Computed values

We ran WC on B-Ta<sub>2</sub>O<sub>5</sub> [C2/c] (+2.25% uniaxial strain along [100]) and found that its strain energy E<sub>s</sub> is 4.672 meV atom⁻¹ and its uniaxial stress (+ tensile, − compressive) is 5.631 GPa. When Cd2Ge2Sb3P [C2] is calculated with DFT-PBEsol, the cell volume per atom is 28.5 Å^3/atom.